Simulation summary

## TiMnAl6 [P4/mmm]
r2SCAN meta-GGA results
elastic constant (C11): 207 GPa
elastic constant (C12): 71.3 GPa
elastic constant (C13): 46.3 GPa
elastic constant (C33): 236 GPa
elastic constant (C44): 104 GPa
elastic constant (C66): 120 GPa

## U2Pt2In intermetallic [P4/mbm]
r2SCAN meta-GGA results
nearest neighbours (U–Pt): 2.86 Å
nearest neighbours (Pt–In): 3.05 Å

## silver hafnium titanium sulfide (Ag2HfTi2S6) [P-31m]
r2SCAN meta-GGA results
formation energy: -1.25 eV per atom

## TiFe4Sn intermetallic [F-43m]
r2SCAN + SOC results
orbital moments (spins along a, Ti): -0.022 μB
orbital moments (spins along a, Fe): 0.044 μB
orbital moments (spins along a, Sn): 0.004 μB